Simulation summary

Calculations on a surface Al atom (bonded to F and 2 O, and to C of the adsorbate; 1.0 Å below the adsorbate-free surface's top heavy atom) beside intact adsorbed MgCp2 on amorphous Al₂O₃ with 7.2 F atoms/nm² (at a coverage of 0.90/nm²) with PBEsol ΔSCF on r2SCAN+rVV10 geometries (remark: its lab check passed, but had no case like this; one small patch, and a learned potential made the glass; the surface is metastable, as it has a lower form; partly dissociated, with a bond stretched by over 18%; a bond of the surface opens) yield a core-level Al 2p3/2 binding-energy shift (relative to the substrate's own line) of -0.14 eV. Calculations on an Al atom (in C2H5Al; bonded to C, and to 2 N and Ga of the surface) of reacted AlEt3 (split into C2H5Al (on Ga and N) and 2 × C2H5 (on Ga)) on pristine GaN (101̄0) facet (at a coverage of 1.01/nm²) with PBEsol ΔSCF on r2SCAN+rVV10 geometries (remark: not checked against measurements; other products may be lower) yield a core-level Al 2p3/2 binding-energy shift (relative to Al bonded to 3 C in gaseous AlEt3) of 0.13 eV. With RPBE ΔSCF on r2SCAN+rVV10 geometries, we obtain for an Al atom (in AlCl2; bonded to 2 Cl, and to N and Ti of the surface) of the adsorbed product of the step AlCl3 → AlCl2* + Cl* on pristine TiN (100) facet (at a coverage of 0.86/nm²) (remark: not checked against measurements; the product may have lower forms) a core-level Al 2p3/2 binding-energy shift (relative to Al bonded to 3 Cl in gaseous AlCl3, after adding the adsorbate-free surface's work function) of -6.30 eV. Calculations on an Al atom (bonded to O and 2 C, and to O of the surface) of intact adsorbed AlMe2(OiPr) on clean (0001) surface of α-quartz SiO₂, reconstructed into siloxane bridges (at a coverage of 0.70/nm²) with r2SCAN ΔSCF on r2SCAN+rVV10 geometries (remark: not checked against measurements) yield a core-level Al 2p3/2 binding-energy shift (relative to Al bonded to O and 2 C in gaseous AlMe2(OiPr)) of -0.07 eV, an initial-state part of the Al 2p3/2 shift (relative to Al bonded to O and 2 C in gaseous AlMe2(OiPr)) of 0.73 eV and a final-state (screening) part of the Al 2p3/2 shift (relative to Al bonded to O and 2 C in gaseous AlMe2(OiPr)) of -0.80 eV. With HSE06 ΔSCF on r2SCAN+rVV10 geometries, we obtain for a surface Al atom (bonded to 3 N, and to N of the adsorbate; 0.1 Å above the adsorbate-free surface's top heavy atom) beside reacted HfCp(NMe2)3 (split into C9H17HfN2 (on Al and N) and C2H6N (on Al)) on bare AlN(10-10) (coverage 0.59 per nm²) (remark: its lab check passed, but had no case like this; other products may be lower) a core-level Al 2p3/2 binding-energy shift (relative to the substrate's own line) of -0.27 eV. Calculations on an Al atom (bonded to 3 N, and to O of the surface) of intact adsorbed Al(NMe2)3 on Si(100)-(2×1), with one OH and one H on each dimer, and every OH on the same side of the row (coverage 0.85 per nm²) with PBEsol ΔSCF on r2SCAN+rVV10 geometries (remark: not checked against measurements; the surface is metastable, as it has a lower form; at best metastable, as a reacted form is lower) yield a core-level Al 2p3/2 binding-energy shift (relative to Al bonded to 3 N in gaseous Al(NMe2)3) of -1.22 eV. With r2SCAN ΔSCF on r2SCAN+rVV10 geometries, we obtain for an Al atom (in C3H8AlO2; bonded to 2 O, and to 2 O of the surface) of the adsorbed product of the step O-AlMe(OiPr)* + H2O → O-Al(OH)(OiPr)* + CH4 (earlier: AlMe2(OiPr) monomer binds at O-H and loses Me as CH4) on a-Ta₂O₅ functionalized with OH at 4.7 groups/nm² (at a coverage of 0.79/nm²) (remark: not checked against measurements; one small patch, and a learned potential made the glass; the surface is metastable, as it has a lower form; the product may have lower forms) a core-level Al 2p3/2 binding-energy shift (relative to Al bonded to O and 2 C in gaseous AlMe2(OiPr)) of -0.87 eV, an initial-state part of the Al 2p3/2 shift (relative to Al bonded to O and 2 C in gaseous AlMe2(OiPr)) of 0.09 eV and a final-state (screening) part of the Al 2p3/2 shift (relative to Al bonded to O and 2 C in gaseous AlMe2(OiPr)) of -0.96 eV. With r2SCAN ΔSCF on r2SCAN+rVV10 geometries, we obtain for an Al atom (bonded to 3 Cl, and to F of the surface) of intact adsorbed AlCl3 on amorphous HfO₂ with 6.7 F atoms/nm² (at a coverage of 0.84/nm²) (remark: not checked against measurements; one small patch, and a learned potential made the glass; the surface is metastable, as it has a lower form) a core-level Al 2p3/2 binding-energy shift (relative to Al bonded to 3 Cl in gaseous AlCl3) of -0.85 eV, an initial-state part of the Al 2p3/2 shift (relative to Al bonded to 3 Cl in gaseous AlCl3) of 0.20 eV and a final-state (screening) part of the Al 2p3/2 shift (relative to Al bonded to 3 Cl in gaseous AlCl3) of -1.05 eV. With HSE06 ΔSCF on r2SCAN+rVV10 geometries, we obtain for an Al atom (bonded to O and 2 C, and to O of the surface) of intact adsorbed AlMe2(OiPr) on bare monoclinic-phase ZrO₂ (1̄11) substrate (at a coverage of 0.75/nm²) (remark: not checked against measurements) a core-level Al 2p3/2 binding-energy shift (relative to Al bonded to O and 2 C in gaseous AlMe2(OiPr)) of -1.17 eV. With RPBE ΔSCF on r2SCAN+rVV10 geometries, we obtain for an Al atom (in CH3Al; bonded to C, and to 3 Rh of the surface) of the adsorbed product of the step AlMe2* → AlMe* + Me* (earlier: AlMe3 monomer dissociates at its bond to Me) on pristine Rh(111) (at a coverage of 1.01/nm²) (remark: not checked against measurements; the product may have lower forms) a core-level Al 2p3/2 binding-energy shift (relative to Al bonded to 3 C in gaseous AlMe3, after adding the adsorbate-free surface's work function) of -2.08 eV. With RPBE ΔSCF on r2SCAN+rVV10 geometries, we obtain for an Al atom (in C4H10AlO; bonded to O and C, and to 2 Pt of the surface) of the adsorbed product of the step AlMe2(OiPr) → AlMe(OiPr)* + Me* on pristine Pt(111) (at a coverage of 0.94/nm²) (remark: not checked against measurements; the program warned about the relaxation's electronic state; the product may have lower forms) a core-level Al 2p3/2 binding-energy shift (relative to Al bonded to O and 2 C in gaseous AlMe2(OiPr), after adding the adsorbate-free surface's work function) of -1.33 eV.